| Formula | Symmetry | System | Method | Remark | Result |
|---|---|---|---|---|---|
| layered hexagonal (held flat) GaN with Er on 41.7% of the cation sites | - | stress-free, one quasi-random Ga28Er20N48 cell | HSE06 on r²SCAN+rVV10 geometries | not checked against measurements; 4f levels left out | highest filled level relative to the wurtzite phase's (aligned at the anions) 0.71 eV; lowest empty level relative to the wurtzite phase's (aligned at the anions) -0.04 eV |
| indium zinc oxide (amorphous, 1 In per 2 Zn) | - | O atom (neighbours Zn at 2.07 Å (which has 4 O), In at 2.09 Å (4 O), In at 2.13 Å (5 O), In at 2.64 Å (5 O); 2.39 Å from the defect) at an O vacancy (charge +1; the missing O was bonded to 2 In and 1 Zn; nearest metals Zn at 1.7 Å, In at 1.8 Å, In at 2.3 Å, In at 3.3 Å and Zn at 3.6 Å) | LAK on r²SCAN geometries | a learned potential made the glass; this form is never the stable one in HSE06 | net s spin on the atom (in its PAW sphere) 0.005 electrons; net p spin on the atom (in its PAW sphere) 0.050 electrons |
| quartz (SiO2) | P3221, #154 | Ir substitutional on Si, charge +2, spin 1/2, about C2 symmetry, nucleus: Ir with 4 O at 1.77 to 1.80 Å, part of the defect and with the most spin | r²SCAN on HSE06 geometries | - | net spin on the atom (in its Voronoi cell) 0.455 electrons |
| Si(100) 2×1 with both atoms of every dimer bearing one H, and Br in place of 5.1 H per nm² | - | removal of one surface atom as SiBr4(g), periodic surface cell, 1.18 nm² in area | RPBE//r²SCAN+rVV10 | not checked against measurements; an upper bound | removal energy (at the easiest site found, with any ligands taken from the surface) 4.60 eV |